Compound  Symmetry  Functional  Mean atomic volume [Å^3/atom]
NbMoSSe3  #156  PBE+D3(BJ)  20